Simulation summary

Calculations on the (110) surface of Fe5Co3PdNi [P4mm] (7.6 Å film) with PBEsol (remark: doubtful) yield a net magnetic moment of 2.01 μB/atom.

With HSE12, we obtain for Y₅IrZn₄ (110) [P4/mmm] (film 9.9 angstroms in thickness) a work function of 3.48 eV.